DFT results

[PBE] orthorhombic Mn2SeSO8 (Amm2, orthorhombic): directional harmonic mean hole mass ⟨1/m_h*⟩⁻¹ = 1.195 m0, maximum local spin moment = 4.087 Bohr magnetons, mixing energy relative to MnSO4 and MnSeO4 in the Cmcm structure = 5.583 meV/atom
[r2SCAN] Hf3ZrSe8, two-dimensional structure: directional harmonic mean hole mass ⟨1/m_h*⟩⁻¹ = 0.198 m0
[PBE] La2HfZrO7 (Imma): directional harmonic mean hole mass ⟨1/m_h*⟩⁻¹ = 0.781 m0, Voigt–Reuss–Hill shear modulus = 85.23 GPa, E_VRH = 216.9 GPa, Γ-point frequency of the computational cell's topmost phonon branch = 725.5 1/cm, mixing energy relative to La2Zr2O7 and La2Hf2O7 in the Fd-3m structure = 0.121 meV/atom, isotropic Poisson ratio (VRH) = 0.272
[PBEsol] orthorhombic FeTeS (Pmn2_1, orthorhombic) (remark: doubtful: the gap is so narrow that the bands may be inverted): directional harmonic mean hole mass ⟨1/m_h*⟩⁻¹ = 0.617 m0
[rSCAN] alpha-GeS, two-dimensional structure, 1-layer slab (remark: doubtful): directional harmonic mean hole mass ⟨1/m_h*⟩⁻¹ = 0.755 m0
[LDA] monoclinic Mo2S3Se (P2/m, monoclinic), two-dimensional structure, 2-layer stack: directional harmonic mean hole mass ⟨1/m_h*⟩⁻¹ = 1.110 m0
[PBE+D3(BJ)] triclinic SbI3Cl5F3 (P1, triclinic) (remark: doubtful): directional harmonic mean hole mass ⟨1/m_h*⟩⁻¹ = 5.232 m0
[LDA] rhombohedral Sb2Te3 (R-3m, rhombohedral), two-dimensional structure, 1-layer slab: directional harmonic mean hole mass ⟨1/m_h*⟩⁻¹ = 0.207 m0